r²SCAN gives Ba3MgRuIrO9 (P-3m1) a quadrupole coupling size (Ir) of 271 MHz and a highest NQR line (Ir) of 137 MHz. HSE06 gives Ni substituting for Ga in Ga₂SiSe (No. 122) a transition level above valence band (0/-1) of 0.72 eV, a transition level below conduction band (0/-1) of 1.03 eV, a transition level above valence band (-1/-2) of 1.63 eV and a transition level below conduction band (-1/-2) of 0.12 eV. r2SCAN+rVV10 predicts that BaMo₆Te₃S₃ (No. 174) has a field gradient's asymmetry (S) of 0.54. r²SCAN predicts that amorphous Nb0.9Hf0.1O2.45 on monolayer MoS2 (remark: a learned potential made the glass; this method failed its lab check) has an insulator density of 4.241 g/cm³ and an insulator's optical permittivity of 4.220. r2SCAN with spin–orbit coupling predicts that Ra3Fe2O8 (R-3m) has a magnetic anisotropy constant of -0.078 MJ/m³ and a magnetic anisotropy energy of -0.053 meV per magnetic atom. r²SCAN predicts that Mg4PtAu (P4/mmm) has a field gradient Vzz (Au) of -2.90 ×10²¹ V/m², a field gradient's asymmetry (Au) of 0.00, a quadrupole coupling size (Au) of 38.4 MHz and a highest NQR line (Au) of 19.2 MHz. r2SCAN+rVV10 predicts that Sr₅P₂ (No. 15) has a magnetic moment of 0.00 μB per atom. r2SCAN with spin–orbit coupling predicts that CsMnI₃ (No. 194) has an orbital moments (spins along c, Mn) of 0.028 μB and an orbital moments (spins along [120], Mn) of 0.028 μB.